Calculations on a rhodium atom occupying an aluminum lattice site in chalcopyrite AgAlSe2 (#122) (1 in every 8 substituted) with DFT-PBEsol yield a M_tot per cell of 2 μ_B and a maximum atom-resolved spin moment of 0.899 μ_B.
Calculations on MnCo4Ga3 (#166) with WC (remark: doubtful: the average over energy may be far from the value at the Fermi level itself, and can even change the other way) yield a spin polarization P close to the Fermi level of 33.12 %.